crystal, space group, theory, remark, lowest ω_opt(Γ) (< 0 if imaginary) [cm-1]
CoMnVSi, #216, DFT-PBEsol, -, 255.5
Ti2TaW2Mo4, C2/m, DFT-PBEsol, -, 124.4
ordered Ga₀.₂Al₀.₈Sb, #119, DFT-PBEsol, -, 46.71
CdLiCsTe₂, #119, PET-OMat-S (machine-learned potential), -, 40.55
La3RhAg2In3, P-62m, DFT-PBEsol, -, 50.80
PdFe₂Ti₃, #123, EAM (force field), -, 109.4
Ni₃PdCo₄, #12, DFT-PBEsol, -, 91.16
Rh₄Cr₃Mo, #139, SevenNet-l3i5 (machine-learned potential), not the ground state, -48.64
ordered Ta₀.₁₂₅Nb₀.₈₇₅, #139, DFT-PBEsol, -, 100.8
Bi₂ZnF₈, #12, DFT-PBEsol, -, 76.49
ZnHgCdSe₃, #8, PET-OMat-S (machine-learned potential), -, 30.52
Mo₅W₆Nb, #71, PET-OMAD-S (machine-learned potential), -, 120.2
ordered InSe₀.₇₅S₀.₂₅, #6, rVV10, -, 35.25
NiRhMo₂, #47, PET-OMat-S (machine-learned potential), -, 110.4
ScY₂Te₂, #127, DFT-PBEsol, -, 66.14
ordered WS₁.₅Te₀.₅, #12, rVV10, -, 20.49
YB₂C, #55, PET-OMat-S (machine-learned potential), -, 150.6
AuPd₄, #71, SevenNet-0 (machine-learned potential), -, 55.18
ZrPtPdIn, F-43m, DFT-PBEsol, -, 66.29
ordered AgIn₀.₅Ga₀.₅Te₂, #121, PET-OMat-S (machine-learned potential), -, 33.88
GaCo₂Ge, #225, SevenNet-0 (machine-learned potential), -, 111.7
ordered Hf₀.₂₅Zr₀.₅Ti₀.₂₅N, #187, DFT-PBEsol, -, 118.3
Sn₂Ni₃Sb₂, #8, DFT-PBEsol, -, 95.80
Pd₅Se, #12, SevenNet-0 (machine-learned potential), -, -98.86
NiIr₄, #87, PET-OMat-S (machine-learned potential), -, 130.3
CoAlCl6, C2, rVV10, -, 119.4
Ca₂GeS₄, #70, MACE-MPA-0 (machine-learned potential), -, 67.37
Cd4HgS4Se, Imm2, PET-MAD-S 1.6 (machine-learned potential), -, 20.76
V₃TiC₂P₂, #156, PET-MAD-S 1.6 (machine-learned potential), -, 164.4
Pt₆Co₅Mo, #71, PET-OMat-S (machine-learned potential), -, 83.06
BaPd8P2, C2/m, MACE-MPA-0 (machine-learned potential), -, 59.87
Ni₂PdCo₃, #187, PET-OMat-S (machine-learned potential), -, 68.35